DFT results

DFT (r2SCAN) run on Rh2Ge–Ge(110) interface finished: areal energy density of the interface = 0.304 J/m^2
DFT (r2SCAN) run on Sb–BAs(001) interface finished: areal energy density of the interface = 0.773 J/m^2
DFT (r2SCAN) run on Pt–GaP(001) interface finished: areal energy density of the interface = -0.672 J/m^2
DFT (r2SCAN) run on TiGe2–InAlAs2(110) interface finished: areal energy density of the interface = 0.888 J/m^2